Within DD-PBE0 on HSE06 geometries, Mn on Ga's site in wurtzite GaN (P63mc) (charge +1, spin 3/2, about Cs symmetry, nucleus: Ga with 4 N at 1.93 to 2.00 Å, 3.2 Å from the atom with the most spin, mean of 2 alike) (remark: the isotropic part lacks core polarization) is found to have an isotropic ⁶⁹Ga hyperfine coupling a of 21.8 MHz and an axial ⁶⁹Ga hyperfine coupling b (A∥ = a + 2b) of 1.61 MHz.